GeNZr3 (space group Cmcm, orthorhombic), C-on-N substitution, 1/6 substitution by SevenNet-l3i5 (machine-learned potential) → ΔE_sub 1.64 eV
FKNb2O6Sr (space group Immm, orthorhombic), neutral missing Nb atom, 44-atom host supercell by r²SCAN → average outward breathing displacement of the defect's nearest neighbours -0.273 Å, greatest distance moved by any host atom 1.695 Å
IrO6Sr3 (space group R-3, rhombohedral), S-on-O substitution (site 1 of 2), 1/24 substitution by vdW-DF (remark: not the ground state) → calculated energy gap between occupied and unoccupied states 0.141 eV
PuNiC2 (space group Amm2), (010) surface, 6.8 Å film by PBEsol+SOC → surface energy γ 2.35 J m⁻²
Ca2IrLa2 (space group P2/m, monoclinic), Ag-on-Ir substitution, 1/6 substitution by MACE-MPA-0 (machine-learned potential) → ΔE_sub 1.76 eV
Nb5V (space group C2/m, monoclinic), (110) slab, 9.2 Å thin film by PBEsol → density of states N(E) averaged over approximately EF ± 0.2 eV 1.403 states/eV per atom
Br3HfK (space group P63/mmc, hexagonal) by PBEsol → atomic volume 29.1 Å^3/atom
AuPd4Pt3 (space group C2/m, monoclinic), neutral Pd-on-Au antisite defect, 32-atom host supercell by OFR2 → density of states N(E) averaged over approximately EF ± 0.4 eV 1.555 states/eV per atom